compound, space group, system, method, result
Fe8Ga, "I4/mmm, no. 139", "(110)-oriented surface, 6.0 Å thin film", r²SCAN, density of states within about 0.2 eV of the Fermi level 0.773 states/eV per atom; spin polarisation near the Fermi level -60.53 %; largest spin moment on one atom 3.002 μB
Mg2LaZn4, "I4/mmm, no. 139", -, r²SCAN, lattice constant a 6.958 Å; lattice constant c 5.598 Å; density 5.503 g/cm³; mean distance to the nearest neighbour 2.723 Å; shortest distance between two atoms 2.595 Å